DFT results

HfP2S8 (P-4n2); r²SCAN+rVV10; vibrational contribution to the free energy at 50 K 49 meV/atom; vibrational contribution to the free energy at 100 K 46 meV/atom; vibrational contribution to the free energy at 200 K 32 meV/atom; vibrational contribution to the free energy at 298 K 8 meV/atom; vibrational contribution to the free energy at 600 K -103 meV/atom; vibrational contribution to the free energy at 1000 K -309 meV/atom
CoSbS (P213); r2SCAN meta-GGA; vibrational contribution to the free energy at 50 K 42 meV/atom; vibrational contribution to the free energy at 100 K 40 meV/atom; vibrational contribution to the free energy at 200 K 27 meV/atom; vibrational contribution to the free energy at 298 K 5 meV/atom; vibrational contribution to the free energy at 600 K -105 meV/atom; vibrational contribution to the free energy at 1000 K -309 meV/atom
MnP-type MoAs; r2SCAN meta-GGA; vibrational contribution to the free energy at 50 K 36 meV/atom; vibrational contribution to the free energy at 100 K 33 meV/atom; vibrational contribution to the free energy at 200 K 18 meV/atom; vibrational contribution to the free energy at 298 K -8 meV/atom; vibrational contribution to the free energy at 600 K -128 meV/atom; vibrational contribution to the free energy at 1000 K -348 meV/atom
antiperovskite Mn4N; r2SCAN meta-GGA; vibrational contribution to the free energy at 50 K 48 meV/atom; vibrational contribution to the free energy at 100 K 46 meV/atom; vibrational contribution to the free energy at 200 K 33 meV/atom; vibrational contribution to the free energy at 298 K 11 meV/atom; vibrational contribution to the free energy at 600 K -96 meV/atom; vibrational contribution to the free energy at 1000 K -296 meV/atom
CsTmZnTe3 (Cmcm); r²SCAN+rVV10; vibrational contribution to the free energy at 50 K 16 meV/atom; vibrational contribution to the free energy at 100 K 8 meV/atom; vibrational contribution to the free energy at 200 K -24 meV/atom; vibrational contribution to the free energy at 298 K -68 meV/atom; vibrational contribution to the free energy at 600 K -246 meV/atom; vibrational contribution to the free energy at 1000 K -543 meV/atom
LiHgPS4 (I-4); r2SCAN meta-GGA; vibrational contribution to the free energy at 50 K 45 meV/atom; vibrational contribution to the free energy at 100 K 40 meV/atom; vibrational contribution to the free energy at 200 K 22 meV/atom; vibrational contribution to the free energy at 298 K -5 meV/atom; vibrational contribution to the free energy at 600 K -129 meV/atom; vibrational contribution to the free energy at 1000 K -350 meV/atom
RuP3 (P-1); r2SCAN meta-GGA; vibrational contribution to the free energy at 50 K 60 meV/atom; vibrational contribution to the free energy at 100 K 60 meV/atom; vibrational contribution to the free energy at 200 K 52 meV/atom; vibrational contribution to the free energy at 298 K 37 meV/atom; vibrational contribution to the free energy at 600 K -46 meV/atom; vibrational contribution to the free energy at 1000 K -214 meV/atom
FeNbTe3 (P21/m); r²SCAN+rVV10; vibrational contribution to the free energy at 50 K 25 meV/atom; vibrational contribution to the free energy at 100 K 20 meV/atom; vibrational contribution to the free energy at 200 K -4 meV/atom; vibrational contribution to the free energy at 298 K -39 meV/atom; vibrational contribution to the free energy at 600 K -189 meV/atom; vibrational contribution to the free energy at 1000 K -448 meV/atom